Computed values

Q: What does DFT-r2SCAN give for an O atom (bonded to 1 In, 1 Ga and 1 Zn; 3.93 Å from the defect) at interstitial H (charge +1; as a hydroxyl; nearest metals Ga at 2.2 Å, Zn at 2.3 Å, Zn at 2.4 Å, In at 3.1 Å and Ga at 3.1 Å) in reduced-density amorphous InGaZnO4 (ρ = 4.75 g cm⁻³) (remark: such values missed their lab check; a learned potential made the glass; includes a lasting rearrangement of the glass)?
A: The nuclear quadrupole coupling constant C_Q of ¹⁷O is 4.28 MHz and the quadrupolar asymmetry parameter ηQ is 0.62.